Calculated properties

## borophosphosilicate glass (BPSG) with 3 B and 2 P atoms per 14 Si atoms (Si$_{28}$B$_6$P$_4$O$_{75}$ cell), one Xe atom, at one cell's limiting aperture, a ring window of 5 Si, 2 P and 7 O atoms, centered 0.87 Å from the closest atom of the undeformed glass, nearest contact Xe–O 2.87 Å
r²SCAN+rVV10 results
remark: not checked against measurements; the glass is a bond-switching model; bonds of the glass change; counted from a lower form of the glass
barrier to permeation (highest point of the easiest path through the glass, relative to the free gas): 1.97 eV
barrier to diffusion (highest point of the easiest path through the glass, relative to the lowest site): 2.14 eV
zero-point correction to the barrier to permeation: 0.02 eV

## the aqueous cleavage of the Si-O bond of SiH2(SiH3)-OH (a cluster model of silicon) by HF with H3O⁺, 3 further explicit waters, etchant at 1 mol/L, its parts already together, associative path
r²SCAN-D4/SMD//B3LYP-D4 results
remark: this method missed its lab check; the change with temperature is unreliable
log10 of the Eyring rate per bond in s⁻¹ (80 °C, 1 mol/L of preassociated etchant): 4.8

## an O vacancy holding one H in amorphous In-Ga-Zn oxide (In:Ga:Zn = 2:3:1), mean over 3 sites with 2 In + 2 Ga around the site
HSE06 results
remark: a learned potential made the glass; not checked against measurements; in r2SCAN it would probably ionise first at some sites
lowest single-hop barrier (charge +1, from H on metal to a hydroxyl): 1.05 eV

## reaction SiH$_2$F-SiH$_3$ + OH⁻ (Si-Si cleavage, aqueous, Si cluster model), 3 additional explicit H₂O, etchant at 1 mol L⁻¹, associative reaction path
LC-ωPBE-D3(BJ)/SMD//B3LYP-D4 results
remark: this method missed its lab check; rough, as its top isn't a saddle
Gibbs energy barrier at 25 °C (largest rise from the reactants or any minimum reached first): 40.5 kJ/mol
log10 of the Eyring rate per bond in s⁻¹ (25 °C, 1 mol/L of etchant): 5.7

## bare amorphous InGaZnO4, C atom (in C6H16NSi; bonded to 3 H and C; one of 4 alike) of reacted SiH3(NiPr2) (split into C6H16NSi (on Ga and O) and H (on Zn)), coverage 0.86 per nm²
HSE06 ΔSCF on r²SCAN+rVV10 geometries results
remark: its lab check passed, but had no case like this; one small patch, and a learned potential made the glass; other products may be lower
core-level C 1s binding energy (from the vacuum level of the adsorbate-free surface, calibrated to one measured line): 290.82 eV

## amorphous oxide with a metal composition of In:Ga:Zn = 3:1:2, In atom (neighbours O at 2.07, 2.11, 2.11 and 2.16 Å; nearest metal Zn at 3.16 Å; 2.31 Å from the defect) at an O vacancy (charge +2; the missing O was bonded to 3 In and 1 Ga; nearest metals Ga at 2.2 Å, In at 2.3 Å, In at 2.4 Å, In at 2.5 Å and Zn at 3.2 Å)
HSE06 ΔSCF on r²SCAN geometries results
remark: not checked against measurements; a learned potential made the glass; without the cell's charged background, about 0.2 eV higher per unit of positive charge
core-level In 3d binding-energy shift (relative to its element's mean in the defect-free film): 0.75 eV

## an isolated pair of neutral S and Pb atoms, lowest electronic state found, positive if the Pb end is positive
scalar-relativistic r²SCAN results
dipole moment (1.3 Å apart): -0.16 D
dipole moment (1.4 Å apart): -0.25 D
dipole moment (1.5 Å apart): -0.12 D
dipole moment (1.6 Å apart): 0.20 D
dipole moment (1.8 Å apart): 1.19 D
dipole moment (2 Å apart): 2.35 D

## Nb (bcc) sigma-5 (210)[001] symmetric tilt boundary containing Co, 0.98 nm² per solute atom
RPBE results
remark: the same calculation in r2SCAN missed its lab check; the two sides sheared, so it depends on the coverage
segregation energy from a substitutional site in bulk Nb (negative if bound) (most stable site): -0.73 eV

## α-cristobalite SiO2(101) with 4.9 single silanols per nm², reaction O-SiH(NMe2)2* + NH3 → O-SiH(NH2)(NMe2)* + HNMe2 (co-reactant's ligand exchange; following O-H* + SiH(NMe2)3 → O-SiH(NMe2)2* + HNMe2; the grafted Si is bonded to one O of the surface), 1.63 nm² cell
r²SCAN+rVV10 results
zero-point correction to the adsorption energy before reaction: 0.11 eV
zero-point correction to the reaction energy (from the separated reactants to the separated products): 0.07 eV

## Ti(NH)F$_3$* → Ti(HF)NF$_2$* on N/Ti-terminated TiN(100)
rev-vdW-DF2 results
remark: this method puts whole depositions too far uphill; a bond is so stretched that an adsorbate may be little more than its pieces
reaction energy (each species adsorbed separately): 2.27 eV

## antipolar orthorhombic (Pbca) Hf0.5Zr0.5O2 with Zn on 3.12% of the cation sites and compensating vacancies on 1.56% of the O sites, stress-free, one quasi-random Zr16Hf15ZnO63 cell
HSE06 on r²SCAN+rVV10 geometries results
remark: not checked against measurements
theoretical band gap (counting any defect levels): 5.30 eV

## amorphous HfO$_2$ with 6.7×10¹⁴ OH/cm², reaction [C6H13S]* + Hf(NMe2)4 → NMe2* + [C6H13S]Hf(NMe2)3 (Hf(NMe2)4 = tetrakis(dimethylamido)hafnium) at a full inhibitor layer of hexanethiol (bound by HexSH + OH* → C6H13S* + H2O; 4.2 per nm²), less one molecule per cell,, 1.19 nm² supercell, gas pressure 10 Pa
transition-state theory on rev-vdW-DF2//r²SCAN+rVV10 results
remark: not checked against measurements; from a constrained structure, not a true saddle; in the adsorbed product the ligand only bridges to the surface; one patch of a glass that a learned potential made; the constraint may raise the top; the separated products may be too high; with estimated vibrations
log10 of the net rate per site in s⁻¹, ignoring competing reactions (150 °C): -15.7
log10 of the net rate per site in s⁻¹, ignoring competing reactions (250 °C): -13.8
log10 of the net rate per site in s⁻¹, ignoring competing reactions (350 °C): -12.5

## Ge–Si scission by HF$_2$⁻(aq) in SiGe underneath its native oxide (cluster model: Ge(OSiH$_3$)$_3$-SiH$_3$), with 3 extra explicit water molecules and 1 M etchant, via an associative route other than the lowest route identified
ωB97M-V/SMD//B3LYP-D4 results
remark: this method missed its lab check; ωB97M-V's barriers for Ge and SiGe are far above those from measured etch rates
Gibbs energy barrier at 25 °C (largest rise from the reactants or any minimum reached first): 168.4 kJ/mol

## adsorbed H atom on Mo$_3$Si(110) with Si termination, hydrogen coverage of 1.5 nm⁻², most stable position
rev-vdW-DF2 results
largest displacement of a host atom: 0.15 Å
strain energy of the host lattice: 0.13 eV

## CoSi$_2$ (cobalt silicide) (Fm$\bar{3}$m, cubic), freestanding 3.07-nm-thick (111)-oriented thin film, slab of 30 atomic layers cleaved to leave Si 0.77 Å above the underlying Co plane on each face, upper face carrying an ordered array of 8.2 H adatoms per nm²
r2SCAN results
remark: this method missed its lab check on elements' work functions
work function (mean of the top and bottom faces): 4.72 eV

## an isolated pair of neutral Li and Au atoms, lowest electronic state found, relative to the separate atoms
scalar-relativistic MP2 results
remark: not checked against measurements
interaction energy (1.5 Å apart): 1.158 eV
interaction energy (1.6 Å apart): -0.438 eV
interaction energy (1.8 Å apart): -2.268 eV

## FE ZrO$_2$(111) (Pca2_1) between V-terminated VN(111) plates with no voltage across them, t$_{FE}$ = 6 cation layers, B1-VN strained to the FE lattice, abrupt monodomain model, P vs. cubic fluorite
r²SCAN+rVV10 results
remark: not checked against measurements; the electrode is strained by up to 6.5%; an electrode reconstructed; the film became distorted at an interface
out-of-plane electric field in the film (negative if it opposes the polarization): 2.1 MV/cm

## polar o-HfO$_2$ with 3.12% of the cations replaced by Ce, fully relaxed, single Hf$_{31}$CeO$_{64}$ SQS
r²SCAN+rVV10 results
remark: not checked against measurements
Hill bulk modulus: 227 GPa
Hill shear modulus: 119 GPa

## NH$_2$/NH-terminated amorphous Si$_3$N$_4$ (4.3 NH$_2$/nm², 4.3 NH/nm²), band of the antisymmetric N-H stretch of weakly hydrogen-bonded NH2 bonded to Si (mixed with the symmetric N-H stretch of hydrogen-bonded NH2 bonded to Si; one mode per cell), 1.2 nm² per periodic cell
r²SCAN+rVV10 results
remark: such values missed their lab check in r2SCAN+rVV10; one small patch, and a learned potential made the glass
harmonic wavenumber: 3519 cm-1
harmonic wavenumber with D in place of H: 2589 cm-1

## RhAl (Pm-3m), free-standing 1.2 nm diameter [110] nanowire, 36 atoms per repeat, as Al18Rh18
r2SCAN results
remark: this method missed its lab check on elements' work functions
work function: 4.23 eV

## SiC (P6$_3$mc, hexagonal), brittle cleavage on a (0001) plane containing an interstitial hydrogen layer, 4H polytype, 24.4 H per nm² or 2 per primitive cell of the plane, neutral cell, cut between atomic planes 1.89 Å apart, with Si outermost on one side and C on the other, with H on the relaxed surface after cleaving, on the side cut with C outermost
r2SCAN results
Bader charge of H: 0.01 e
shortest H-C distance: 1.101 Å
height of H above the outermost host atom: 1.10 Å

## rutile TiO2 with 1 Sr for Ti and 1 O vacancy in 16 formula units, lowest arrangement found, stress-free, space group Cm, the ideal rutile cell's axes a ≤ b
LDA results
remark: not checked against measurements; the rutile cell is partly reconstructed; the rutile cell can't hold a distortion that may lower it
lattice constant a: 4.591 Å
lattice constant b: 4.591 Å
lattice constant c: 2.936 Å
volume per formula unit: 30.94 Å³
largest deviation of a cell angle from 90°: 1.0 degrees

## polar o-Hf$_{0.5}$Zr$_{0.5}$O$_2$ with 3.12% of the cations replaced by Ge, all stresses relaxed to zero, one SQS model Zr$_{16}$Hf$_{15}$GeO$_{64}$, homogeneous (not domain-wall) switching with polar and spacer layers swapped
r²SCAN+rVV10 results
remark: not checked against measurements
energy of the reversed state relative to the start, with the dopants left in place: 0.2 meV per formula unit
spontaneous polarization (half the charge switched along c): 49.7 μC/cm²

## (111) face of bare silver, ordered monolayer of the carboxylic acid C13H26O2 (R-COOH → RCOO* + ½ H2, R = dodecyl), surface density 4.63 molecules per nm², 1 in each cell
r²SCAN+rVV10 on rev-vdW-DF2 geometries results
remark: not checked against measurements
reaction energy per molecule (from the uncoated surface and the gas, negative if favourable): -1.38 eV
work function of the uncoated surface: 4.53 eV

## reaction of adsorbed cyclo[CH(O)CH$_2$CHCHCHCH] with adsorbed O to adsorbed cyclo[CH(O)CHCHCHCHCH] and OH on Rh(111)
harmonic transition-state theory on RPBE//rev-vdW-DF2 results
remark: a lower path, on which other bonds change too, may exist
log10 of the forward rate constant in s⁻¹ (200 °C, per site at unit coverages): 0.4
log10 of the forward rate constant in s⁻¹ (300 °C, per site at unit coverages): 2.7
log10 of the forward rate constant in s⁻¹ (400 °C, per site at unit coverages): 4.3
log10 of the backward rate constant in s⁻¹ (300 °C, per site at unit coverages): 0.8

## Se_i (within the layer) in free-standing monolayer MoSSe (Janus 2H)
rev-vdW-DF2 results
remark: the same atoms are lower as another defect; not checked against measurements
binding energy of the free neutral atom to the sheet (positive if bound): -3.13 eV

## tungstenite (WS$_2$) (P6$_3$/mmc, hexagonal), P$_{\mathrm{W}}$
r²SCAN+rVV10 with HSE06 band edges results
remark: such peaks were too low in GaN; this method missed its lab check on levels
emission peak if radiative (electron capture at charge 0): 1.16 eV

## Ir growth on Ir(111) by thermal ALD with alternating pulses of Ir(acac)3 and HCHO, doses: 10 Pa for 2 s then 100 Pa for 10 s, with 5 s purges, acac: acetylacetonate
a mean-field microkinetic model on r²SCAN+rVV10//rev-vdW-DF2 (worse than guessing on published processes) results
remark: this model missed its lab check; the model has no sink for the precursor's carbon, so any that stays limits growth; self-limited growth, with solid C favoured
net Ir growth per cycle (300 °C): 0.44 atoms/nm²
net Ir growth per cycle (400 °C): 0.69 atoms/nm²

## reaction SiH* → H* + Si* on Si-terminated C49-TiSi2(021) (axes a < c < b)
RPBE//rev-vdW-DF2 results
activation barrier from the adsorbed reactant: 0.49 eV

## isolated neutral Li–Ar atom pair, lowest state found, head-on (180° c.m. scattering), c.m. energies
scalar-relativistic ωB97M-V results
remark: not checked against measurements
distance of closest approach (at 1000 eV): 0.2377 Å
distance of closest approach (at 3000 eV): 0.1243 Å

## Si(100)-(2×1), with one OH and one H on each dimer, and every OH on the same side of the row, C atom (in C6H10; bonded to 2 C, and to Si of the surface; one of 2 alike) of reacted 3-hexyne (inserted into a surface Si-Si bond), coverage 0.85 per nm²
PBEsol ΔSCF on r²SCAN+rVV10 geometries results
remark: other products may be lower
core-level C 1s binding energy (from the vacuum level of the adsorbate-free surface, calibrated to one measured line): 288.28 eV

## intermetallic CuAl$_2$ (I4/mcm, tetragonal), freestanding 1.13-nm-thick (110)-oriented thin film, [1$\bar{1}$$\bar{1}$] transport at 300 K, 11 atomic layers, two Al-terminated surfaces with an as-cut outer Al–Cu interlayer distance of 0.77 Å
RPBE on rescaled r²SCAN geometries results
remark: not checked against measurements
ballistic conductance per width: 12.9 G₀/nm
ballistic conductance per cross-sectional area: 0.869 ×10¹⁵ S/m²
ratio to the bulk's ballistic conductance per area: 0.895
ratio to the bulk's conductivity (at the same constant relaxation time): 0.789